Compound	System	Theory	Result
abstraction reaction ScCl3 + SiH3 → ScCl2 + SiH3Cl in the gas phase	-	ωB97X-D3(BJ)	entropy of the doublet transition state relative to the separated reactants at 298 K and 1 bar -144.0 J/(mol K); zero-point energy correction to the activation enthalpy from separated reactants (doublet pathway) 8.4 kJ mol⁻¹
the gas-phase reaction CoCp(CO) + Si(OH)(CH3)(OSiH3)2 → CoH(OSi(CH3)(OSiH3)2)Cp(CO)	second reactant: a molecular model of a silanol beside a methyl; surface modeled: a low-k organosilicate	ωB97X-D3(BJ)	ΔS_act at 298 K and 1 bar (triplet PES, separated reactants as reference) -188.5 J/(mol K); change in zero-point energy on going from the free reactants to the triplet transition state -9.8 kJ mol⁻¹